Calculated properties

## AlTaN2 [P63/mmc]
r²SCAN results
cell volume per atom: 9.4 Å³ per atom

## In10Ga4Se21 [P31c]
r²SCAN+rVV10 results
cell volume per atom: 27.2 Å³ per atom

## rhombohedral TlIn$_2$Ga$_2$O$_{10}$As [#148], (0001) face
r²SCAN+rVV10 results
electron affinity χ from a semilocal functional: 8.76 eV
semilocal ionization energy: 10.28 eV

## monoclinic TcPt$_{15}$S$_{16}$ [#12]
r²SCAN results
remark: the magnetic order is undecided
highest magnetic moment on any atom: 2.08 μ_B
saturation magnetisation μ_0M_s: 0.06 T
energetic preference for ferromagnetism over the lowest-lying alternative ordering: 1 meV per magnetic atom

## cubic Pd$_{20}$Sc$_3$Ge$_6$ [#225]
r²SCAN results
elastic shear modulus: 37 GPa
modulus of elasticity: 104 GPa

## orthorhombic Y$_4$O$_3$N$_2$ [#63]
r²SCAN results
ΔH$_f$: -2.94 eV per atom

## cubic Ca$_3$Sr [#221]
GGA-PBEsol results
cell volume per atom: 43.2 Å³ per atom

## rhombohedral Re$_2$Mo$_2$Ta$_4$O$_{23}$ [#155]
r²SCAN+rVV10 results
ΔH$_f$: -2.40 eV per atom

## FeNiAs4 [P2/m]
r²SCAN results
theoretical density: 7.29 g/cc
energy relative to the most stable decomposition products: -8 meV per atom
cohesive energy (E$_{coh}$): 3.68 eV per atom
electronic density of states at the Fermi level N(E$_F$): 0.18 per eV per atom
measured: Fe0.5Ni0.5As2 (alloy, loellingite, Pnnm): density = 7.28 g/cm³

## orthorhombic Bi$_2$O$_3$ [#60]
r²SCAN results
theoretical density: 8.77 g/cc
energy relative to the most stable decomposition products: 7 meV per atom
cohesive energy (E$_{coh}$): 3.89 eV per atom
measured: Bi2O3 (monoclinic, P21/c): cohesive energy = 3.573 eV per atom (0 K); Bi2O3 (phase not stated): density = 9.044 g/cm³ (from fused basic nitrate)

## Ti5N6 [Cmme]
GGA-PBEsol results
compression modulus: 253 GPa

## tetragonal VErO$_4$ [#88]
r²SCAN results
remark: 4f levels left out
calculated bandgap: 3.04 eV

## tetragonal Hg$_6$GeS$_8$ [#111]
r²SCAN+rVV10 results
compression modulus: 49 GPa

## ScSb3Se6 [P21/c], (001) surface, slab: large
the study of adsorption in HSE06+D4 (starting from r²SCAN+rVV10's structures) results
energy of adsorption of CO from the D4-corrected HSE06 hybrid functional: -0.64 eV

## tetragonal ZrSiS [#129], (001) face
GGA-PBEsol results
specific surface energy: 0.46 J/m²

## monoclinic GaMgCuSe$_3$ [#9], (101) face
r²SCAN+rVV10 results
specific surface energy: 0.60 J/m²

## tetragonal NbZr$_2$Si$_2$ [#127], (310) face
r²SCAN results
workfunction: 4.03 eV

## orthorhombic Al$_4$BaO$_7$ [#31]
r²SCAN results
cell volume per atom: 13.5 Å³ per atom

## rhombohedral InDyS$_2$ [#166]
r²SCAN+rVV10 results
cell volume per atom: 25.1 Å³ per atom

## orthorhombic W$_4$KN$_6$ [#25]
r²SCAN results
calculated bandgap: 0.00 eV

## C14 Os$_2$Pr, (10$\bar{1}$0) face
r²SCAN+rVV10 results
workfunction: 2.82 eV

## rhombohedral Ti$_2$Al$_6$Mg$_6$SrO$_{20}$ [#148]
r²SCAN+U results
elastic shear modulus: 98 GPa
modulus of elasticity: 247 GPa

## Mg4As2O [I4/mmm]
HSE results
calculated smallest valence-to-conduction band separation at the same k-point: 2.26 eV
calculated band-gap energy (incl. SOC): 1.82 eV

## NiPtSiP2Se [Pca21]
r²SCAN+rVV10 results
cell volume per atom: 15.4 Å³ per atom